Simulation summary

Task: estimate the r²SCAN+rVV10 result for a surface Zr atom (bonded to 7 O, and to O of the adsorbate; 1.5 Å below the adsorbate-free surface's top heavy atom) beside reacted tBuCOOH (split into C5H9O2 (on Zr) and H (on O)) on hydroxylated monoclinic ZrO2(-111), with 4.5 bridging OH per nm² (coverage 0.75 per nm²) (remark: other products may be lower).
Answer: shortest Zr–O bond 2.07 angstrom, d_max(Zr–O) 2.41 angstrom and surface–adsorbate Zr–O bond length 2.30 angstrom

Q: What does r²SCAN+rVV10 give for a Zr atom (in C6H20HfN3O3Zr; bonded to 2 O and 3 N) of the adsorbed product of the step Hf-O-H* + Zr(NMe2)4 → Hf-O-Zr(NMe2)3* + HNMe2 (earlier: HfCl4 binds at O-H and loses Cl as HCl, then H2O replaces the grafted group's Cl with OH, releasing HCl (three times)) on α-cristobalite SiO2(101) slab with single (Q3) silanols at a coverage of 4.9 nm⁻² (coverage 0.61 × 10¹⁴ cm⁻²) (remark: the product may have lower forms)?
A: The shortest Zr–O bond is 2.02 angstrom, the d_max(Zr–O) is 2.38 angstrom, the shortest Zr–N bond is 2.04 angstrom, the d_max(Zr–N) is 2.18 angstrom and the height above the topmost non-hydrogen atom of the adsorbate-free surface is 2.7 angstrom.